formula  symmetry  case  method  remark  result  measured
trigonal ordered CuAl0.5Ga0.5O2  #164  1 + 1 superlattice  PBEsol  -  formation energy from the elements -1.74 eV atom⁻¹  -
CsCl-type ruthenium aluminide  -  -  PET-OMat-S (machine-learned potential)  -  formation energy from the elements -0.63 eV atom⁻¹  formation enthalpy -120 kJ/mol
orthorhombic CuFeSr2O4  #38  1 + 1 superlattice  PBEsol  -  cell volume per atom 14.1 Å^3/atom  -
trigonal Al3Pt2  #164  -  MACE-MPA-0 (machine-learned potential)  -  cell volume per atom 16.2 Å^3/atom  -
tetragonal SnBaN2  #122  -  r²SCAN  -  harmonic average of the effective mass of holes over crystal directions 1.360 m_e  -
tetragonal Rh2VMn  #123  1 + 1 superlattice  MACE-MPA-0 (machine-learned potential)  not the ground state  formation energy from the elements -0.28 eV atom⁻¹  -
orthorhombic ordered Hf0.5Ti0.5V2MoN2  #31  2 + 2 superlattice  r²SCAN  -  formation energy from the elements -0.90 eV atom⁻¹  -
orthorhombic Ga2InAsPSb  #25  1 + 1 superlattice  PET-MAD-S 1.6 (machine-learned potential)  -  Θ_D (elastic) 281.2 K  -
neptunyl fluoride  -  atomically thin sheet, two layers, parallel, O over F  rev-vdW-DF2  -  net spin moment 0.20 μ_B/atom  -
Nb3TaTiMo2  R-3m  2 + 2 superlattice  BEEF-vdW  -  formation energy from the elements -0.08 eV atom⁻¹  -
monoclinic WCrB8  #10  1 + 1 superlattice  HSE06  -  calculated E_gap 0.00 eV  -
monoclinic Bi4CuFe3Te4  #6  -  HSE06  not the ground state  net spin moment 0.75 μ_B/atom  -
ErHCl  -  atomically thin sheet, two layers, parallel, Cl over Cl  rVV10  -  vacuum work function 4.52 eV  -
tetragonal Ru2CoSb  #123  -  r²SCAN  not the ground state  calculated E_gap 0.00 eV  -
SnPbBiSbO4Cl2  Cm  2 + 2 superlattice  LAK  doubtful  harmonic average of the effective mass of holes over crystal directions 1.604 m_e  -
monoclinic Cu2LaCaSi2Ge2  #8  2 + 2 superlattice  HISS  -  D(E) averaged from about 0.4 eV below to about 0.4 eV above E_F 0.219 states/eV per atom  -